Calculated properties

[PBEsol on r2SCAN+rVV10 geometries] free-standing (001) slab of tetragonal (P42/nmc) HfO2 with 8 cation layers, hkl in the 3.6 × 3.6 × 5.2 Å cell setting, O → 2 F substitution at a coverage of 2 per 25 Å² on each surface (remark: not checked against measurements): energy of the parent bulk crystal relative to the bulk monoclinic (P21/c) phase = 134.8 meV per cation
[r2SCAN+rVV10] unsupported (100) nanosheet comprising 3 cationic layers of antipolar Pbca-Hf0.5Zr0.5O2, indices based on a 10.0 × 5.2 × 5.1 Å unit cell, layered Hf/Zr ordering, bare surfaces (remark: not checked against measurements): energy of the parent bulk crystal relative to the bulk monoclinic (P21/c) phase = 21.6 meV per cation
[PBEsol on r2SCAN+rVV10 geometries] freestanding (111)-oriented film of cubic ZrO2 (P-43m, 5 cation layers thick), symmetry-restricted, without adsorbates (remark: not checked against measurements): energy of the parent bulk crystal relative to the bulk monoclinic (P21/c) phase = 100.1 meV per cation